DFT results

AlN, substitutional osmium on the aluminum site, charge -1, spin 1, about C3v symmetry, nucleus: N with 3 Al at 1.82 to 1.85 Å and 1 Os at 2.12 Å, 2.12 Å from the atom with the most spin, mean of 3 alike
functional: r2SCAN on HSE06 geometries
remark: in a test radical the isotropic part was over 25% off the all-electron value
isotropic ¹⁴N hyperfine coupling a: 4.45 MHz
axial ¹⁴N hyperfine coupling b (A∥ = a + 2b): -1.54 MHz